[r2SCAN meta-GGA] Pd3MnSr2As4 [P-4m2]: mean Bader charge (Sr) = 1.43 e, mean Bader charge (Mn) = 0.80 e, mean Bader charge (Pd) = -0.45 e, mean Bader charge (As) = -0.57 e
[r2SCAN meta-GGA] Ca2Mg3Ir2 [C2/m]: resistivity times mean free path along worst axis = 27.2 ×10⁻¹⁶ Ω m²
[HSE06 hybrid DFT] TlPaGeO5 [C2/c]: computed least direct gap = 4.14 eV, computed band gap with spin-orbit coupling = 4.01 eV, computed least direct gap with spin-orbit coupling = 4.01 eV
[r2SCAN+rVV10] PdGeTe4 [P2/m]: bulk modulus = 65 GPa
[r2SCAN+rVV10] C25H20Cl4O8S4Si [I-4]: nearest neighbours (H–C) = 1.08 Å, nearest neighbours (C–O) = 1.36 Å, nearest neighbours (C–C) = 1.37 Å, nearest neighbours (C–S) = 1.71 Å, nearest neighbours (C–Cl) = 1.78 Å, nearest neighbours (Si–C) = 1.84 Å
[r2SCAN meta-GGA] Rh2RuFe [P4/mmm]: mean Bader basin volume (Fe) = 10.4 Å³, mean Bader basin volume (Ru) = 13.6 Å³, mean Bader basin volume (Rh) = 14.7 Å³
[r2SCAN meta-GGA] In2Ti6H [Fm-3m]: reflectance (450 nm) = 48 %, reflectance (550 nm) = 55 %, reflectance (633 nm) = 55 %, reflectance (650 nm) = 56 %
[r2SCAN meta-GGA] BiTaTi4 [P-1]: site moments (Ta) = -0.13 μB, site moments (Bi) = -0.04 μB
[r2SCAN meta-GGA] Zn2SrCs3F9 [P-3m1]: volume = 17 Å³/atom
[r2SCAN meta-GGA] LaSc2Ge4 [Immm]: volume = 22 Å³/atom
[r2SCAN+rVV10] C4H10N8O6 [P-1]: hole mass (at 10° from a) = 7.5 m_e, hole mass (at 19° from the normal to the ac plane) = 7.9 m_e, hole mass (at 20° from c) = 14 m_e
[r2SCAN meta-GGA] ZnMg4La [P-62m]: bulk modulus = 44 GPa
[r2SCAN meta-GGA] InAuZrSc [P4mm]: permittivity at 633 nm (ε1) = 0.00, permittivity at 633 nm (ε2) = 14
[r2SCAN meta-GGA] In2CuSc [Cmcm]: plasma frequency = 3.72 eV, rms Fermi velocity = 4.93 ×10⁵ m/s, resistivity times mean free path = 18.7 ×10⁻¹⁶ Ω m², lowest plasma frequency = 3.40 eV, highest plasma frequency = 4.13 eV, resistivity times mean free path along best axis = 15.3 ×10⁻¹⁶ Ω m²
[r2SCAN+rVV10] MgCl2·4H2O [Pbcn]: energy above hull = 0.0 meV/atom, cohesive energy = 3.66 eV/atom, density = 1.76 g/cm³
[r2SCAN meta-GGA] GaPd2Ba [R-3m]: nearest neighbours (Pd–Ga) = 2.60 Å, nearest neighbours (Ba–Pd) = 3.30 Å
[r2SCAN shifted to the HSE06 gap + spin-orbit coupling] PbCa2Se3 [Immm]: refractive index at 589 nm (along a) = 3.01, refractive index at 589 nm (along b) = 5.48, refractive index at 589 nm (along c) = 3.01
[r2SCAN shifted to the HSE06 gap] Ba3ErRu2O9 [P63/mmc]: refractive index at long wavelengths = 2.44, electronic permittivity = 5.96, refractive index at 589 nm = 2.35, birefringence at long wavelengths = 0.350, birefringence at 589 nm = 0.818, onset of direct absorption at 1 per μm = 1.69 eV
[r2SCAN meta-GGA] Ni4Mn4GeSi3 [Pm] (remark: metallic, and in good metals electrons carry most of the heat): bulk over shear modulus = 1.80, longitudinal sound speed = 6.08 km/s, transverse sound speed = 3.44 km/s, mean sound speed = 3.82 km/s, Debye temperature = 494 K, minimum lattice thermal conductivity = 1.4 W/(m K)
[r2SCAN+rVV10 shifted to the HSE06 gap] PuPb2RbCl8 [Pmmm]: refractive index at 589 nm (along a) = 1.84, refractive index at 589 nm (along b) = 1.86, refractive index at 589 nm (along c) = 1.86
[r2SCAN meta-GGA] VYOSe2 [C2/m]: net magnetic moment = 0.4 μB/atom
[r2SCAN meta-GGA] In5Pd6Mg [Cmmm]: plasma frequency = 7.06 eV, rms Fermi velocity = 10.2 ×10⁵ m/s, resistivity times mean free path = 10.3 ×10⁻¹⁶ Ω m², lowest plasma frequency = 6.98 eV, highest plasma frequency = 7.15 eV, resistivity times mean free path along best axis = 9.99 ×10⁻¹⁶ Ω m²
[r2SCAN meta-GGA] V4InSnC2 [P-6m2]: volume = 13 Å³/atom
[r2SCAN meta-GGA] NbSnF6 [C2/m]: hole mass (at 11° from the normal to the bc plane) = 3.1 m_e, hole mass (at 11° from c) = 28 m_e, hole mass (along b) = 34 m_e
[HSE06 hybrid DFT] Fe2LiF6 [P4_2nm]: computed least direct gap = 1.58 eV
[r2SCAN+rVV10] C18H17IO3 [P2_1]: volume = 10 Å³/atom
[r2SCAN+U shifted to the HSE06 gap] CrBaF5 [C2/c]: refractive index at long wavelengths = 1.47, electronic permittivity = 2.16, refractive index at 589 nm = 1.48, birefringence at long wavelengths = 0.032, birefringence at 589 nm = 0.033, Abbe number = 72
[r2SCAN meta-GGA] Ru3V2Ge [Cmmm]: elastic constant (C11) = 431 GPa, elastic constant (C12) = 161 GPa, elastic constant (C13) = 182 GPa, elastic constant (C22) = 423 GPa, elastic constant (C23) = 183 GPa, elastic constant (C33) = 383 GPa
[r2SCAN+rVV10] AgGaI4O12 [P-1]: electrons per atom (filled shells, I 5p) = 2.2, band centre from the valence band top (filled shells, I 5p) = -5.67 eV, electrons per atom (filled shells, O 2p) = 4.9, band centre from the valence band top (filled shells, O 2p) = -3.01 eV
[r2SCAN+rVV10] C30H16CuN6O2 [P-1]: hole mass (at 15° from [101]) = 0.73 m_e, hole mass (at 14° from [1−10]) = 6.6 m_e, hole mass (at 16° from [110]) = 11 m_e
[r2SCAN meta-GGA] AlRu3Y2 [P6_3/mmc]: bulk modulus = 141 GPa
[r2SCAN meta-GGA] Ti3GaO [Cmcm]: quadrupole coupling size (O) = 0.821 MHz, highest NQR line (O) = 0.221 MHz